[ωB97X-D3(BJ)] RhF₅ + CH₃F abstraction channel of the gas-phase RhF₆ + CH₃ reaction: length of the first reactant's rhodium–fluorine bond undergoing reaction = 1.81 Å, Mayer's bond order for the reacting rhodium-fluorine bond in the first-listed reactant = 0.90, atomic charge of Rh in the first reactant from Hirshfeld population analysis = 1.05 e